Calculated properties

We ran r²SCAN+rVV10 on an α-Li3N (10-10)/tetragonal PdSe (100) stack and found that its work of separation is 1.12 J/m², its shortest distance across is 2.02 Å and its interface dipole is -2.84 eV.
We ran r²SCAN+rVV10 on Cmc21 ZrGeTe4(010) on F-43m CdTe(110) and found that its work of separation is 0.155 J/m², its shortest distance across is 3.50 Å and its interface dipole is 0.0982 eV.
We ran r²SCAN+rVV10 on a hexagonal Mg (0001)/tetragonal PbTiO3 (100) stack (remark: this method failed a lab check: work of separation) and found that its work of separation is 1.18 J/m².
When a trigonal ZrTe2 (0001)/hexagonal GaN (10-10) stack is calculated with r²SCAN+rVV10 (remark: this method failed a lab check: work of separation), the work of separation is 0.450 J/m².
When the TiN (001)–YAlO3 (100) (orthorhombic perovskite structure) interface is calculated with r²SCAN+rVV10 (remark: this method failed a lab check: a work of adhesion's change between two substrates), the work of separation is 1.38 J/m², the work of adhesion (at most twice the metal's surface energy) is 1.38 J/m² and the contact angle is 103 degrees.
We ran r²SCAN+rVV10 on the Ta (110)–HfO2 (001) (tetragonal zirconia structure) interface (remark: this method failed a lab check: a work of adhesion's change between two substrates) and found that its work of separation is 2.42 J/m², its work of adhesion (at most twice the metal's surface energy) is 2.42 J/m² and its contact angle is 98.9 degrees.
When a cubic PtSn2 (111)/tetragonal W2B (001) stack is calculated with r²SCAN+rVV10, the work of separation is 2.71 J/m², the shortest distance across is 2.66 Å and the contact potential is -0.815 eV.
When R-3m BaGeF6(11-20) on Fm-3m SrF2(111) is calculated with r²SCAN+rVV10, the work of separation is 0.425 J/m², the shortest distance across is 2.52 Å and the interface dipole is 0.333 eV.
We ran r²SCAN+rVV10 on a fcc Cu (100)/tetragonal Hf5Te4 (110) stack and found that its work of separation is 1.80 J/m², its shortest distance across is 2.64 Å and its contact potential is 1.09 eV.
We ran r²SCAN+rVV10 on a hexagonal MoSe2 (0001)/trigonal BaMg2As2 (0001) stack and found that its work of separation is 0.435 J/m², its shortest distance across is 2.92 Å and its interface dipole is 0.354 eV.
We ran r²SCAN+rVV10 on a hexagonal Mg (10-11)/B2 VTc (100) stack, lattice match 3 and found that its work of separation is 3.39 J/m², its shortest distance across is 2.75 Å and its contact potential is -0.0928 eV.
When Pm-3m TmTl(110) on Pnma TiSi(001), fit 2 is calculated with r²SCAN+rVV10, the work of separation is 2.11 J/m², the shortest distance across is 2.73 Å and the contact potential is -0.134 eV.